Calculated properties

Crystal, Symmetry, Functional, Remark, Result, experiment
hexagonal NaNbSe2, P63/mmc, r²SCAN, -, highest lattice vibrational frequency 310 1/cm; highest Γ-point LO phonon wavenumber 310 1/cm; mean phonon frequency 181 1/cm; Debye temperature from the first moment of the phonon density of states 347 K; largest phonon band gap 0 1/cm; zero-point energy (ZPE) 33.6 meV atom⁻¹, -
Ag6ZnF12, R-3, r²SCAN, "may be too low, without LO-TO splitting", highest lattice vibrational frequency 458 1/cm, -
Cs2CaF4, I4/mmm, r²SCAN, -, highest lattice vibrational frequency 446 1/cm; highest Γ-point LO phonon wavenumber 443 1/cm; mean phonon frequency 167 1/cm; Debye temperature from the first moment of the phonon density of states 321 K; largest phonon band gap 0 1/cm; zero-point energy (ZPE) 31.1 meV atom⁻¹, -
rhombohedral Rb3Sc3HfSe8, R-3m, r2SCAN+rVV10, -, highest lattice vibrational frequency 295 1/cm; highest Γ-point LO phonon wavenumber 295 1/cm; mean phonon frequency 138 1/cm; Debye temperature from the first moment of the phonon density of states 265 K; largest phonon band gap 0 1/cm; zero-point energy (ZPE) 25.7 meV atom⁻¹, -
ZnSc2O4, Fd-3m, r²SCAN, -, highest lattice vibrational frequency 674 1/cm; highest Γ-point LO phonon wavenumber 674 1/cm; mean phonon frequency 356 1/cm; Debye temperature from the first moment of the phonon density of states 683 K; largest phonon band gap 26 1/cm; zero-point energy (ZPE) 66.2 meV atom⁻¹, -
tetragonal RbYS4, P4/nbm, r²SCAN, -, highest lattice vibrational frequency 486 1/cm; mean phonon frequency 196 1/cm; Debye temperature from the first moment of the phonon density of states 375 K; largest phonon band gap 194 1/cm; zero-point energy (ZPE) 36.4 meV atom⁻¹; constant-volume specific heat capacity at 298 K 0.451 J/g·K, -
Bi4Ge3O12, I-43d, r²SCAN, -, highest lattice vibrational frequency 816 1/cm; mean phonon frequency 335 1/cm; Debye temperature from the first moment of the phonon density of states 643 K; largest phonon band gap 240 1/cm; zero-point energy (ZPE) 62.3 meV atom⁻¹; constant-volume specific heat capacity at 298 K 0.296 J/g·K, -
tetragonal Ag4Cu3F10, I4/mmm, r²SCAN, "has imaginary modes; may be too low, without LO-TO splitting", highest lattice vibrational frequency 489 1/cm, -
Cu2FeSnS4, P-42m, r²SCAN, "may be too low, without LO-TO splitting", highest lattice vibrational frequency 355 1/cm, -
tetragonal Hf2FePtSb2, I-42d, r²SCAN, -, highest lattice vibrational frequency 293 1/cm; highest Γ-point LO phonon wavenumber 293 1/cm; mean phonon frequency 157 1/cm; Debye temperature from the first moment of the phonon density of states 300 K; largest phonon band gap 20 1/cm; zero-point energy (ZPE) 29.1 meV atom⁻¹, -
Na6CoS4, P63mc, r²SCAN, -, highest lattice vibrational frequency 329 1/cm; highest Γ-point LO phonon wavenumber 329 1/cm; mean phonon frequency 176 1/cm; Debye temperature from the first moment of the phonon density of states 337 K; largest phonon band gap 23 1/cm; zero-point energy (ZPE) 32.7 meV atom⁻¹, -
hexagonal FePt3O8, P63mc, r²SCAN, "may be too low, without LO-TO splitting", highest lattice vibrational frequency 633 1/cm, -
monoclinic CaCrF5, C2/c, r2SCAN+U, -, highest lattice vibrational frequency 705 1/cm; highest Γ-point LO phonon wavenumber 705 1/cm; mean phonon frequency 293 1/cm; Debye temperature from the first moment of the phonon density of states 561 K; largest phonon band gap 7 1/cm; zero-point energy (ZPE) 54.4 meV atom⁻¹, -
YZnSn2, P4/nmm, r²SCAN, -, highest lattice vibrational frequency 193 1/cm; mean phonon frequency 113 1/cm; Debye temperature from the first moment of the phonon density of states 216 K; largest phonon band gap 0 1/cm; zero-point energy (ZPE) 21.0 meV atom⁻¹; constant-volume specific heat capacity at 298 K 0.248 J/g·K, -
SrBi2O6, P-31m, r²SCAN, -, highest lattice vibrational frequency 594 1/cm; highest Γ-point LO phonon wavenumber 583 1/cm; mean phonon frequency 314 1/cm; Debye temperature from the first moment of the phonon density of states 602 K; largest phonon band gap 80 1/cm; zero-point energy (ZPE) 58.4 meV atom⁻¹, -
orthorhombic TiRhSi, Pnma, r²SCAN, -, highest lattice vibrational frequency 420 1/cm; mean phonon frequency 237 1/cm; Debye temperature from the first moment of the phonon density of states 454 K; largest phonon band gap 59 1/cm; zero-point energy (ZPE) 44.0 meV atom⁻¹; constant-volume specific heat capacity at 298 K 0.370 J/g·K, -
zincblende CoN, -, r²SCAN, -, highest lattice vibrational frequency 636 1/cm; mean phonon frequency 367 1/cm; Debye temperature from the first moment of the phonon density of states 704 K; largest phonon band gap 188 1/cm; zero-point energy (ZPE) 68.3 meV atom⁻¹; constant-volume specific heat capacity at 298 K 0.512 J/g·K, -
monoclinic Ag2Mg3F8, C2/m, r²SCAN, -, highest lattice vibrational frequency 575 1/cm; highest Γ-point LO phonon wavenumber 575 1/cm; mean phonon frequency 271 1/cm; Debye temperature from the first moment of the phonon density of states 520 K; largest phonon band gap 0 1/cm; zero-point energy (ZPE) 50.4 meV atom⁻¹, -
Sr2Ge, Fm-3m, r²SCAN, -, highest lattice vibrational frequency 162 1/cm; highest Γ-point LO phonon wavenumber 162 1/cm; mean phonon frequency 102 1/cm; Debye temperature from the first moment of the phonon density of states 197 K; largest phonon band gap 0 1/cm; zero-point energy (ZPE) 19.1 meV atom⁻¹, -
orthorhombic Cu2MgSiSe2S2, Fmm2, r²SCAN, -, highest lattice vibrational frequency 494 1/cm; highest Γ-point LO phonon wavenumber 494 1/cm; mean phonon frequency 213 1/cm; Debye temperature from the first moment of the phonon density of states 408 K; largest phonon band gap 39 1/cm; zero-point energy (ZPE) 39.5 meV atom⁻¹, -
monoclinic La3YFe4O12, Pm, r2SCAN+U, -, highest lattice vibrational frequency 661 1/cm; highest Γ-point LO phonon wavenumber 661 1/cm; mean phonon frequency 312 1/cm; Debye temperature from the first moment of the phonon density of states 599 K; largest phonon band gap 36 1/cm; zero-point energy (ZPE) 58.0 meV atom⁻¹, -
monoclinic Ca2InVO6, P21/c, r²SCAN, -, highest lattice vibrational frequency 761 1/cm; mean phonon frequency 330 1/cm; Debye temperature from the first moment of the phonon density of states 634 K; largest phonon band gap 102 1/cm; zero-point energy (ZPE) 61.4 meV atom⁻¹; constant-volume specific heat capacity at 298 K 0.579 J/g·K, -
sphalerite-type CdSe, -, r2SCAN+rVV10, -, highest lattice vibrational frequency 206 1/cm; highest Γ-point LO phonon wavenumber 206 1/cm; mean phonon frequency 124 1/cm; Debye temperature from the first moment of the phonon density of states 238 K; largest phonon band gap 27 1/cm; zero-point energy (ZPE) 23.0 meV atom⁻¹, "zone-centre LO phonon = 209 cm⁻¹ (zincblende, 300 K); CdSe (P63mc): Debye temperature = 181 K"
tetragonal MnPtSnO6, P42nm, r2SCAN+U, -, highest lattice vibrational frequency 790 1/cm; mean phonon frequency 409 1/cm; Debye temperature from the first moment of the phonon density of states 784 K; largest phonon band gap 113 1/cm; zero-point energy (ZPE) 76.0 meV atom⁻¹; constant-volume specific heat capacity at 298 K 0.345 J/g·K, -
RbNdTe2, R-3m, r2SCAN+rVV10, -, highest lattice vibrational frequency 161 1/cm; highest Γ-point LO phonon wavenumber 161 1/cm; mean phonon frequency 89 1/cm; Debye temperature from the first moment of the phonon density of states 171 K; largest phonon band gap 0 1/cm; zero-point energy (ZPE) 16.5 meV atom⁻¹, -
rhombohedral KNiP3O9, R3, r2SCAN+U, -, highest lattice vibrational frequency 1333 1/cm; highest Γ-point LO phonon wavenumber 1317 1/cm; mean phonon frequency 504 1/cm; Debye temperature from the first moment of the phonon density of states 967 K; largest phonon band gap 89 1/cm; zero-point energy (ZPE) 93.8 meV atom⁻¹, -
monoclinic Ba3Sr2Si2N6, C2/c, r²SCAN, -, highest lattice vibrational frequency 853 1/cm; highest Γ-point LO phonon wavenumber 853 1/cm; mean phonon frequency 329 1/cm; Debye temperature from the first moment of the phonon density of states 631 K; largest phonon band gap 52 1/cm; zero-point energy (ZPE) 61.2 meV atom⁻¹, -
tetragonal Ba3Nb2O7, I4/mmm, r²SCAN, "may be too low, without LO-TO splitting", highest lattice vibrational frequency 664 1/cm, -
RhO(OH), Pmn21, r²SCAN, -, highest lattice vibrational frequency 2164 1/cm; highest Γ-point LO phonon wavenumber 2164 1/cm; mean phonon frequency 712 1/cm; Debye temperature from the first moment of the phonon density of states 1366 K; largest phonon band gap 629 1/cm; zero-point energy (ZPE) 132.4 meV atom⁻¹, -
trigonal AgCoRhF6, P312, r2SCAN+U, -, highest lattice vibrational frequency 542 1/cm; highest Γ-point LO phonon wavenumber 536 1/cm; mean phonon frequency 266 1/cm; Debye temperature from the first moment of the phonon density of states 510 K; largest phonon band gap 59 1/cm; zero-point energy (ZPE) 49.5 meV atom⁻¹, -
orthorhombic AgBiOF2, Cmcm, r²SCAN, -, highest lattice vibrational frequency 511 1/cm; highest Γ-point LO phonon wavenumber 511 1/cm; mean phonon frequency 203 1/cm; Debye temperature from the first moment of the phonon density of states 389 K; largest phonon band gap 0 1/cm; zero-point energy (ZPE) 37.7 meV atom⁻¹, -
rhombohedral RbBiTe2, R-3m, r2SCAN+rVV10, -, highest lattice vibrational frequency 144 1/cm; highest Γ-point LO phonon wavenumber 144 1/cm; mean phonon frequency 78 1/cm; Debye temperature from the first moment of the phonon density of states 150 K; largest phonon band gap 0 1/cm; zero-point energy (ZPE) 14.6 meV atom⁻¹, -